DFT results

At the r2SCAN level, YH2S2Cl (space group P2_1/m, No. 11) shows an average distance d_avg from Y to the 8 nearest atoms of 2.844 Å.